Formula & Symmetry & Case & Functional & Remark & Result & expt. \\
\hline
langasite-type BTGS & - & T = 300 K & r2SCAN & - & lattice thermal conductivity κL 2.9 W m-1 K-1; κ_lat without phonon-isotope scattering 2.9 W m-1 K-1; polycrystalline lattice thermal conductivity (100 nm grain size) 2.0 W m-1 K-1; thermal diffusivity of the lattice 1.4 mm²/s; constant-volume heat capacity 2.14 MJ/(m³ K); Cv-weighted anharmonic phonon linewidth as % of frequency 2.4 & - \\
RuCoBi2O8 & Cmmm, orthorhombic & T = 600 K & r²SCAN+U & - & wavenumber below which vibrational modes carry 50% of the heat current 67 1/cm; wavenumber below which vibrational modes carry 90% of the heat current 170 1/cm & - \\
In7S10 & R32, rhombohedral & T = 600 K & r²SCAN+rVV10 & - & wavenumber below which vibrational modes carry 50% of the heat current 21 1/cm; wavenumber below which vibrational modes carry 90% of the heat current 38 1/cm & - \\
GaRh2Ta2Sb & I-42d, tetragonal & - & r2SCAN & - & largest thickness-shear coupling k² 0.5 %; highest e31,f under substrate clamping 0.37 C m⁻²; energy-harvesting figure of merit FOM_max 0.58 GPa & - \\
Ru2MgO6 & P4_2/mnm, tetragonal & - & r2SCAN & without LO-TO splitting & highest-frequency Γ mode without LO–TO splitting 767 1/cm & - \\
Al3GaCo3 & R-3m, rhombohedral & - & r2SCAN & - & enthalpy of formation -0.3 eV per atom & - \\
GaAgTeSe & I2_12_12_1, orthorhombic & T = 300 K & r²SCAN+rVV10 & - & median mean free path Λ of thermal energy carriers 4.1 nm; v_median of heat-carrying phonons 1.3 km s⁻¹; median lifetime of heat-carrying phonons 3.7 ps & - \\
MgSb2Te4 & R-3m & holes & r²SCAN + SOC & The undoped crystal's own electrons and holes change the coefficient by 10 μV/K or more up to 10¹⁸ per cm³ at 600 K and up to 10¹⁹ at 900 K, and the second set's often at heavier doping and lower temperature too. Those values, of which some even have their sign reversed, hang on the gap, and on giving electrons and holes the same relaxation time. r2SCAN usually makes a gap too narrow. HSE06 gives these bands a gap of 0.48 eV & peak thermoelectric power factor per relaxation time at 300 K for a thermopower magnitude of 100 μV/K or more 2.3 ×10¹⁰ W/(m K² s) & - \\
Tb(HCO2)3 & R3m & - & r2SCAN & - & u_rms of Tb along c at 298 K 0.071 angstrom; r.m.s. amplitude of thermal vibration of Tb transverse to the c-axis at T = 298 K 0.073 angstrom; u_rms of H along c at 298 K 0.114 angstrom; r.m.s. amplitude of thermal vibration of H transverse to the c-axis at T = 298 K 0.228 angstrom; u_rms of C along c at 298 K 0.084 angstrom; r.m.s. amplitude of thermal vibration of C transverse to the c-axis at T = 298 K 0.108 angstrom & - \\
V2BaO2F8 & P-1, triclinic & T = 300 K & r²SCAN+rVV10 & - & frequency at 50% cumulative lattice thermal conductivity for 100 nm grains 54 1/cm; frequency at 90% cumulative lattice thermal conductivity for 100 nm grains 576 1/cm & - \\
selenium & C222_1, orthorhombic & - & r²SCAN and r²SCAN+rVV10 & - & high-frequency relative permittivity 7.90; ε_ionic 0.26; refractive index 2.81; birefringence magnitude 0.573; sub-bandgap reflectance 0.226; electronic contribution to the polarizability 4.86 Å³ per formula unit & Se (amorphous): electronic permittivity 6.6 (298 K), refractive index 2.4 (constant over 2-10 um wavelength); Se (trigonal, P3121): size of the birefringence 1.04 \\
paraelectric lithium niobate & - & electron carriers & HSE06 + SOC & - & max. power factor/τ (T = 300 K) 33 ×10¹⁰ W/(m K² s); max. power factor/τ (T = 600 K) 78 ×10¹⁰ W/(m K² s); max. power factor/τ (T = 900 K) 120 ×10¹⁰ W/(m K² s) & - \\
Ti2GeN & P6_3/mmc, hexagonal & - & r2SCAN & - & plasma energy ħω_p along a 5.9 eV; c-axis plasma frequency 3.5 eV & - \\
Li2Si & R-3m, rhombohedral & - & HSE06 + SOC & - & thermoelectric power of the undoped crystal at 300 K with density-of-states scattering -1 μV K⁻¹; thermoelectric power of the undoped crystal at 600 K with density-of-states scattering -2 μV K⁻¹; thermoelectric power of the undoped crystal at 900 K with density-of-states scattering -2 μV K⁻¹ & - \\
NaCsTe & P4/nmm, tetragonal & - & r²SCAN+rVV10 and r²SCAN & - & mean LO phonon frequency ωLO 15 meV & - \\
yttrium scandate & R-3, rhombohedral & T = 600 K & r2SCAN & - & κ_lat (a axis) 4.8 W m-1 K-1; phonon thermal conductivity along b 4.8 W m-1 K-1; LTC along the c-axis 4.5 W m-1 K-1 & - \\